beta-gallium oxide, vacancy–Hf complex (VGa–HfGa), charge -1, spin 1/2, on the Ga site with 4 O at a mean 1.84 Å and the Ga site with 4 O at a mean 1.84 Å, about Cs symmetry, nucleus: O with 2 Ga at 1.98 to 1.99 Å, with the most spin / HSE (remark: this charge is never the stable one) / isotropic hyperfine parameter a for ¹⁷O: -45.8 MHz / anisotropic ¹⁷O hyperfine coupling constant b (A∥ = a + 2b): -135 MHz / eQV_zz/h at the ¹⁷O nucleus: -14.7 MHz / EFG asymmetry (V_xx − V_yy)/V_zz: 0.30 / spin density integrated over the atom's Voronoi cell: 0.934 electrons / net s-electron spin within the atom's projector augmented-wave sphere: 0.013 electrons
bixbyite yttrium oxide, Si–Ge complex (SiY–GeY), C1 geometry, q = -2 / RPBE at r2SCAN's lattice / ⟨d(Si–O)⟩ over 3 O neighbors of the defect Si: 1.695 Å
baddeleyite (zirconia), vacancy–Ga complex (VO–GaZr), charge -2, spin 1/2, on the O site with 3 Zr at a mean 2.09 Å, about C1 symmetry, nucleus: Ga with 2 O at 1.93 to 2.14 Å, part of the defect, 2.99 Å from the atom with the most spin / r2SCAN on HSE06 geometries / C_Q(⁶⁹Ga): -49.2 MHz / spin density integrated over the atom's Voronoi cell: 0.063 electrons
4H-SiC(0001), with one OH on each top Si atom, ordered monolayer of the silanetriol C11H27NO3Si (O-H* + R-Si(OH)3 → O-Si(OH)2R* + H2O, R = 11-aminoundecyl), molecular coverage 4.88 nm⁻², 2 per periodic cell / r2SCAN+rVV10 on rev-vdW-DF2 geometries (remark: this kind of calculation missed its lab check; on the hexagonally stacked one of this polytype's two terraces; such changes were mostly too negative; the silanes aren't cross-linked; the uncoated slab has two close forms, which differ in work function) / Φ_coated − Φ_uncoated (step in E_vac at zero band bending): 0.44 eV
wurtzite gallium nitride in P63mc, vacancy–As complex (VN–AsN), net spin moment: 1 μB for charge +2, 0 μB for charge +1 / HISS (remark: one charge is never the lowest (negative U); from an extrapolated curve; such barriers missed their lab check, and real ones can be far lower) / classical barrier to hole trapping by the defect in charge state +1, from configuration-coordinate curves: 0.01 eV
aqueous cleavage of the Si-O bond of Si(OSiH3)2(O⁻)-OSiH3 (a cluster model of SiO2 in an alkali) by HF, 3 extra explicit H2O, [etchant] = 1 M, associative pathway / ωB97M-V/SMD//B3LYP-D4 (remark: this method missed its lab check) / gas-phase electronic component of the free-energy barrier at 25 °C: 9.4 kJ/mol / continuum solvation correction ΔΔG_solv to the free-energy barrier at 25 °C: 36.2 kJ/mol / vibrational zero-point term in the activation Gibbs energy at T = 25 °C: -0.3 kJ/mol / thermal enthalpy contribution to ΔG‡ at 25 °C: -3.7 kJ/mol / activation entropy term −TΔS‡ at 25 °C: 8.5 kJ/mol
C on O's site with added H near the interface of amorphous Al2O3 on β-Ga2O3(-201), β-Ga2O3, d = 0.8 Å from interface 1 / TASK (remark: one site in one model; a metastable level in HSE06; the passivant doesn't stay bonded at the defect; the defect moves or rebonds away from this site; an unsure charge correction; the same calculation in HSE06 missed its lab check) / E(+7/+6) − E_V(β-Ga2O3): 3.29 eV
pseudomorphic Ni on clean cubic TaN(100) / r2SCAN+rVV10 (remark: this method missed its lab check on wetting; depends on the slab's thickness, as the crystal is unstable; includes a change of the substrate itself; a soft, vacancy-free slab, unlike the real crystal) / energy change per atom on transferring metal from its unstrained bulk to monolayer 1 (negative when it wets): 0.63 eV / ΔE per atom for adding monolayer 2 from unstrained bulk metal: -0.08 eV / difference in surface energy between the 1 ML-covered and clean substrate, film atoms referenced to the bulk metal: 1.05 J m⁻²
In2O3(111) (bixbyite, clean surface), F atom (in F5W; bonded to W; F-W 1.83 Å; one of 2 alike) of reacted WF6 (split into F5W (on In and O) and F (on In)), adsorption density 0.56 nm⁻² / r2SCAN ΔSCF on r2SCAN+rVV10 geometries (remark: its lab check passed, but had no case like this; other products may be lower; less sure, as electrons probably drifted into a level that the hole pulls down) / E_B(F 1s) (adsorbate-free surface E_vac = 0, calibrated to one experimental line): 691.57 eV
sinoite (disilicon dinitride oxide), vacancy–B complex (VN–BSi), ground-state configuration in each charge state / r²SCAN (remark: the pair may not be bound; its two charges lie on unlike sites or axes; not checked against measurements) / (0/-2) CTL above the VBM: 4.62 eV / pressure derivative of the (0/-2) level position above the valence-band maximum: 50 meV/GPa / pressure coefficient of the (0/-2) transition level relative to the conduction band, as depth below the CBM: 17 meV/GPa
tantalum carbide in Fm-3m, self-supporting film (orientation (111), thickness 2.97 nm), 23 atomic planes, both outermost planes Ta, [1-21] transport at 300 K / RPBE on rescaled r2SCAN geometries (remark: not checked against measurements) / conductance per unit width in the ballistic limit (Fermi energy shifted by -0.2 eV): 23.1 G₀/nm / conductance per unit width in the ballistic limit (Fermi energy shifted by -0.1 eV): 22.3 G₀/nm / conductance per unit width in the ballistic limit (Fermi energy shifted by +0.1 eV): 20.1 G₀/nm / conductance per unit width in the ballistic limit (Fermi energy shifted by +0.2 eV): 23.2 G₀/nm
wurtzite aluminum nitride in P63mc, Ti–Be complex (TiAl–BeAl), charge +1, spin 1/2, about Cs symmetry, nucleus: Al with 4 N at 1.87 to 1.90 Å, 1.89 Å from the atom with the most spin, mean of 2 alike / HSE / aluminum-27 nuclear quadrupole coupling eQV_zz/h: 4.87 MHz / EFG asymmetry (V_xx − V_yy)/V_zz: 0.31 / spin density integrated over the atom's Voronoi cell: -0.002 electrons / net s-electron spin within the atom's projector augmented-wave sphere: -0.003 electrons / atomic p spin population ρ_p (PAW sphere): -0.005 electrons / integrated d spin density inside the atomic PAW sphere: 0.004 electrons
hafnium diboride in P6/mmm, structure type AlB2, tensile axis ∥ [2-1-10], other σ_ij = 0 / RPBE / true tensile stress σ at ε = 1%: 5.27 GPa / true tensile stress σ at ε = 2.5%: 12.6 GPa / true tensile stress σ at ε = 5%: 23.4 GPa / true tensile stress σ at ε = 7.5%: 32.4 GPa / true tensile stress σ at ε = 10%: 39.8 GPa
diamond cubic Si in Fd-3m, In on Si's site next to Pt on Si's site, charge 0, spin 1/2, about Cs symmetry, nucleus: Si with 3 Si at 2.32 to 2.34 Å and 1 In at 2.54 Å, 6.22 Å from the atom with the most spin / HSE (remark: the isotropic part lacks core polarization) / eigenvalue of A(²⁹Si) closest to zero: -14.4 MHz / ²⁹Si hyperfine parameter A_2 (principal values ordered by magnitude): -14.4 MHz / silicon-29 hyperfine interaction along the principal axis of strongest coupling: -35.0 MHz
bare Ir(111), band of the antisymmetric C-H stretch of CH3 bonded to Pt (4 modes per cell) at the reacting site after the step Pt(MeCp)Me3 → Pt(MeCp)Me2* + Me*, 1.0 nm² cell / GGA-PBEsol (remark: not checked against measurements; other bonds also changed, which the equation doesn't show; the product may have lower forms) / infrared intensity I_⊥ (per cell, field perpendicular to the surface plane): 16 km/mol
adsorbate-free Ag(111) surface, ordered monolayer of the alkyne C12H5F17 (R-C≡CH → RCC* + ½ H2, R = 1H,1H,2H,2H-perfluorodecyl), molecular coverage 2.32 nm⁻², 1 per periodic cell / BEEF-vdW on rev-vdW-DF2 geometries (remark: this kind of calculation missed its lab check; such changes were mostly too negative) / work function difference (coated minus uncoated): 0.19 eV